Computed values

Task: estimate the ensemble Monte Carlo (on r2SCAN's valleys corrected by HSE06) result for Ga2InAgAs2S2 (space group Pmm2).
Answer: drop in electron drift velocity from its peak to its value at twice the peak field 27 %, peak electron drift velocity 2.06 10⁷ cm/s, field strength at which the electron drift velocity rises to 90% of its maximum 9.4 kV/cm, Monte Carlo electron mobility along the field 2700 cm²/(V s), field strength at which the electron drift velocity v_d peaks 13 kV/cm and ensemble-averaged electron energy at a field strength of 100 kV/cm 0.828 eV

Task: estimate the ensemble Monte Carlo (on r2SCAN's valleys corrected by HSE06) result for lithium zinc gallium nitride (LiZn4GaN4) (space group C2).
Answer: drop in electron drift velocity from its peak to its value at twice the peak field 28 %, peak electron drift velocity 3.32 10⁷ cm/s, field strength at which the electron drift velocity rises to 90% of its maximum 61 kV/cm, Monte Carlo electron mobility along the field 1500 cm²/(V s), field strength at which the electron drift velocity v_d peaks 92 kV/cm and electron v_avg from x = 0 to 50 nm under an applied field of 300 kV/cm 4.83 10⁷ cm/s

Q: What does ensemble Monte Carlo (on r2SCAN's valleys corrected by HSE06) give for sodium indium phosphide (NaInP2) (space group P-421m)?
A: The drop in electron drift velocity from its peak to its value at twice the peak field is 13 %, the peak electron drift velocity is 0.78 10⁷ cm/s, the field strength at which the electron drift velocity rises to 90% of its maximum is 82 kV/cm, the Monte Carlo electron mobility along the field is 150 cm²/(V s), the ensemble-averaged electron energy at a field strength of 100 kV/cm is 0.107 eV and the electron v_avg from x = 0 to 50 nm under an applied field of 100 kV/cm is 0.77 10⁷ cm/s.

Task: estimate the ensemble Monte Carlo (on r2SCAN's valleys corrected by HSE06) result for MgZnO2 (space group P4/nmm).
Answer: drop in electron drift velocity from its peak to its value at twice the peak field 31 %, peak electron drift velocity 2.44 10⁷ cm/s, field strength at which the electron drift velocity rises to 90% of its maximum 430 kV/cm, Monte Carlo electron mobility along the field 260 cm²/(V s), field strength at which the electron drift velocity v_d peaks 570 kV/cm and ensemble-averaged electron energy at a field strength of 300 kV/cm 0.101 eV

Task: estimate the ensemble Monte Carlo (on r2SCAN's valleys corrected by HSE06) result for InZnHgAgSeS3 (space group P1).
Answer: drop in electron drift velocity from its peak to its value at twice the peak field 30 %, peak electron drift velocity 1.88 10⁷ cm/s, field strength at which the electron drift velocity rises to 90% of its maximum 25 kV/cm, Monte Carlo electron mobility along the field 800 cm²/(V s), field strength at which the electron drift velocity v_d peaks 34 kV/cm and ensemble-averaged electron energy at a field strength of 100 kV/cm 1.030 eV

Q: What does ensemble Monte Carlo (on r2SCAN's valleys corrected by HSE06) give for magnesium zinc sulfide (MgZnS2) (space group Cmmm)?
A: The drop in electron drift velocity from its peak to its value at twice the peak field is 20 %, the peak electron drift velocity is 1.83 10⁷ cm/s, the field strength at which the electron drift velocity rises to 90% of its maximum is 93 kV/cm, the Monte Carlo electron mobility along the field is 310 cm²/(V s), the field strength at which the electron drift velocity v_d peaks is 130 kV/cm and the ensemble-averaged electron energy at a field strength of 100 kV/cm is 0.158 eV.

Q: What does ensemble Monte Carlo (on r2SCAN's valleys corrected by HSE06) give for calcium indium phosphide (CaIn2P2) (space group P63/mmc)?
A: The drop in electron drift velocity from its peak to its value at twice the peak field is 10 %, the peak electron drift velocity is 0.94 10⁷ cm/s, the field strength at which the electron drift velocity rises to 90% of its maximum is 42 kV/cm, the Monte Carlo electron mobility along the field is 370 cm²/(V s), the ensemble-averaged electron energy at a field strength of 100 kV/cm is 0.186 eV and the electron v_avg from x = 0 to 50 nm under an applied field of 100 kV/cm is 1.07 10⁷ cm/s.